Simulation summary

* CsErZnTe₃ (space group No. 63): HSE (remark: 4f levels left out) calculated lowest direct bandgap 2.11 eV; vs observed: band gap 2.12 eV (orthorhombic, approximate)
* RbBi₄Se₇ (space group No. 12): r2SCAN+rVV10 bulk modulus K 23 GPa
* Ba₂CdSb₂ (space group No. 36), neutral Cd-site vacancy, Cd-rich: r2SCAN+rVV10 formation energy E_f 2.0 eV
* double perovskite La₂MgSnO₆: r2SCAN+rVV10 ρ 6.68 g/cm3, signed distance to the hull of all other phases (positive above) -22 meV/atom, cohesive energy 6.23 eV/atom
* Sb₈Se₃(011̄5) (space group No. 166): r²SCAN electron work function 4.3 eV
* Sc₄S₃(201) (space group No. 65): r²SCAN non-dissociative NH₃ adsorption energy with the r2SCAN functional -0.90 eV
* Y₁₂Ni₆In (space group No. 204): r2SCAN+rVV10 (remark: the magnetic order is undecided) total magnetic moment per atom 0.1 μB per atom
* SrMg₃Ga₂(201̄) (space group No. 12): r²SCAN electron work function 3.2 eV
* Mg₁₇GaAl₁₁ (space group No. 8), S at an interstitial site: r²SCAN binding energy of a single interstitial S atom 0.50 eV, volume change on inserting one S atom 28.9 Å³, change in total magnetic moment of the cell on adding one S atom 0.00 Bohr magnetons
* LaSnH (space group Cmcm): r²SCAN total magnetic moment per atom 0.0 μB per atom
* GdTa₃O₉ (space group No. 11): r2SCAN+rVV10 formation enthalpy -3.3 eV/atom
* ordered ZnTe₀.₇₅Se₀.₂₅ (space group No. 121): HSE calculated E_g 2.2 eV
* Al4SnO7 (space group Pmn21), Li on Sn's site: the study of a defect (r2SCAN, against HSE06's band edges, with one trapped carrier's self-interaction removed) defect formation energy for a midgap Fermi level, minimized over the allowed atomic chemical potentials 1.08 eV
* pseudobrookite MgTi₂O₅: r2SCAN+rVV10 ρ 3.68 g/cm3, signed distance to the hull of all other phases (positive above) 8 meV/atom, cohesive energy 6.55 eV/atom; vs observed: density 3.58 g/cm³
* Cr₂B₃ (space group No. 63): GGA-PBEsol formation enthalpy -0.5 eV/atom
* Lu₄GeSe₃(100) (space group No. 139): r²SCAN electron work function 2.9 eV